- amorphous Ga-Zn-O with Ga:Zn = 1:1, O atom (bonded to 1 Ga and 2 Zn; 3.13 Å from the defect) at interstitial H (charge +1; as a hydroxyl; nearest metals Zn at 2.3 Å, Zn at 2.4 Å, Zn at 2.4 Å, Zn at 2.6 Å and Ga at 3.6 Å): r2SCAN meta-GGA (remark: not checked against measurements; a learned potential made the glass; without the cell's charged background, about 0.2 eV higher per unit of positive charge; with the core hole its sign may differ) initial-state O 1s binding energy relative to the average for oxygen in the defect-free film 0.13 eV, initial-state O 1s core-level binding energy shift relative to the same atom in the defect-free structure 0.31 eV
- amorphous In-Ga-Zn oxide (In:Ga:Zn = 1:4:1), O atom (bonded to 3 Ga; 3.78 Å from the defect) at an O vacancy holding two H (charge 0; as two H on metals; the missing O was bonded to 3 Ga and 1 Zn; nearest metals Ga at 1.7 Å, Ga at 2.0 Å, Ga at 2.4 Å, Zn at 2.7 Å and Ga at 3.5 Å): r2SCAN meta-GGA (remark: not checked against measurements; a learned potential made the glass; with the core hole its sign may differ) initial-state O 1s binding energy relative to the average for oxygen in the defect-free film 0.29 eV, initial-state O 1s core-level binding energy shift relative to the same atom in the defect-free structure -0.01 eV